DFT results

Crystal  System  Functional  Remark  Minimum W–W bond length [Å]  max. W-W bond distance [Å]  Minimum W–Cl bond distance to the adsorbed species [Å]  Longest W–Cl bond length to the adsorbate [Å]
adsorbate-free W(110)  surface W atom (bonded to 10 W, and to 2 Cl of the adsorbate; 0.1 Å above the adsorbate-free surface's top heavy atom) beside reacted SnCl4 (split into Sn (on W) and 4 × Cl (on W)), adsorption density 0.88 nm⁻²  r²SCAN+rVV10  other products may be lower  2.68  3.21  2.57  2.61